Simulation summary

crystal & symmetry & functional & lowest Γ-point phonon frequency excluding acoustic modes (imaginary reported as negative) [1/cm] \\
\hline
TiSiC2 & P63mc & GGA-PBE & 101.6 \\
In₂AlP₂As & P3m1, No. 156 & GGA-PBE & 43.77 \\
CoAgCu3 & Imm2 & SevenNet-l3i5 (machine-learned potential) & 70.52 \\
CoAgAl & P3m1, No. 156 & MACE-MPA-0 (machine-learned potential) & 71.40 \\
TaNbC & P3m1 & GGA-PBEsol & 149.9 \\
Sn₄SeS₇ & P3m1, No. 156 & PBE+D3 & 69.05 \\
In₂Hf₂O₇ & C2/m, No. 12 & SevenNet-l3i5 (machine-learned potential) & 44.14 \\
CoNiGeSi & Pmc2₁, No. 26 & MACE-MPA-0 (machine-learned potential) & 130.5 \\